Calculated properties

DFT-r2SCAN predicts that Cu3Au-type SnNi$_{3}$ has a PDOS(E$_{F}$) of nickel 3d orbitals per eV per atom of Ni of 0.68, a PDOS(E$_{F}$) of tin 5s orbitals per eV per atom of Sn of 0.012 and a PDOS(E$_{F}$) of tin 5p orbitals per eV per atom of Sn of 0.046.